Calculations on acid hydrolysis of the Ga–As bond in the GaAs cluster model Ga(OH)2(H2O)-AsH2 by aqueous H3O⁺ (1 M etchant, +4 explicit H2O, hydrolytic cleavage) with ωB97M-V/SMD//B3LYP-D4 (remark: this method missed its lab check; no saddle was found, so a constrained structure stands in for it; includes the metal's uptake of water; the metal may hold too few waters) yield a second-step (Ga–As bond scission) transition-state electronic energy relative to the reactants at infinite separation of -58.0 kJ/mol.